r2SCAN run on SiH (P-3m1), -3% biaxial strain parallel to (0001) finished: electron effective mass m* = 0.29 m_e
PBE run on beta-cristobalite silica (Fd-3m), uniaxial strain ε = +1.2% along [001] finished: electron effective mass m* = 1.59 m_e; vs experiment: SiO2 (amorphous): electron mass = 0.5 m_e (film, tunnelling effective mass, thermally grown thin oxide, Fowler-Nordheim tunnelling)
PBEsol+D3(BJ)-ATM run on B3 beryllium sulfide, uniaxial strain ε = -3% along [001] finished: electron effective mass m* = 0.36 m_e
LDA run on HfTiO4 (Pmmm) (remark: doubtful) finished: electron effective mass m* = 0.90 m_e